Simulation summary

We ran hybrid DFT (HSE06) on Li₃NiMn₂F₁₂ (I4₁md) and found that its ΔH_f is -2.7 eV per atom.

We ran DFT (r2SCAN) on Zr₂Mn₂TlAl (Cmcm) and found that its ΔH_f is -0.2 eV per atom.

We ran DFT (r2SCAN) on LaThN₂I (Cmcm) and found that its ΔH_f is -1.9 eV per atom.

When BiCoAsO₆ (P1) is calculated with r2SCAN+U, the ΔH_f is -1.2 eV per atom.

We ran r2SCAN+U on MnSiO₄ (C2/m) and found that its ΔH_f is -2.3 eV per atom.

When TaO2Cl2 (C2/c) is calculated with r2SCAN+rVV10, the ΔH_f is -2.2 eV per atom.

When Na3Ag2Br5 (I4/mmm) is calculated with HSEsol, the ΔH_f is -1.2 eV per atom.

We ran DFT-PBE on Sm₂Zn₆Ge₃ (P-62m) and found that its ΔH_f is -0.4 eV per atom.

When LiZnNiF₆ (Cmm2) is calculated with r2SCAN+U, the ΔH_f is -2.4 eV per atom.

When Co₂MnO₄ (manganese cobaltite) (I-4) is calculated with r2SCAN+U, the ΔH_f is -1.3 eV per atom.

When IrAsTe (P2₁3) is calculated with DFT (r2SCAN), the ΔH_f is -0.5 eV per atom.

When ThVS3 (Pnma) is calculated with DFT (r2SCAN), the ΔH_f is -1.9 eV per atom.

We ran DFT (r2SCAN) on Cs4CuNiS4 (I222) and found that its ΔH_f is -1.0 eV per atom.

We ran DFT (r2SCAN) on Sc₂BeSi₂ (P4/mbm) and found that its ΔH_f is -0.6 eV per atom.

We ran DFT (r2SCAN) on CoIr₂Pd₂ (P-3m1) and found that its ΔH_f is 0.0 eV per atom.

When MgPdBr₆ (R-3) is calculated with r2SCAN+rVV10, the ΔH_f is -0.7 eV per atom.

We ran hybrid DFT (HSE06) on Na₃BO₃ (trisodium orthoborate) (Pmmn) and found that its ΔH_f is -1.9 eV per atom.

When Li₂MnS₂ (Ibam) is calculated with DFT-PBE, the ΔH_f is -1.0 eV per atom.

When LiFe2F7 (C2/c) is calculated with r2SCAN+U, the ΔH_f is -2.7 eV per atom.

We ran r2SCAN+rVV10 on Bi2ScGaO6 (Cm) and found that its ΔH_f is -2.1 eV per atom.

When CoCl₂ (cobaltous chloride) (Cmce) is calculated with DFT-PBE, the ΔH_f is -0.6 eV per atom. In experiments on CoCl2 (CdCl2 type, R-3m), the formation enthalpy is -313 kJ/mol.

When CaOs₄B₄ (P4₂/n) is calculated with DFT-PBE, the ΔH_f is -0.3 eV per atom.

We ran DFT (r2SCAN) on Ba2MgF6 (P-3m1) and found that its ΔH_f is -4.1 eV per atom.

We ran DFT (r2SCAN) on PtCd₃Zn (Cmme) and found that its ΔH_f is -0.3 eV per atom.